DFT results

| Crystal | Symmetry | System | Functional | Remark | E_f [eV] |
|---|---|---|---|---|---|
| MnWO4 | Cmcm | neutral W interstitial, 36-atom cell, from the pure elements | r²SCAN+rVV10 | not the ground state | 5.2 |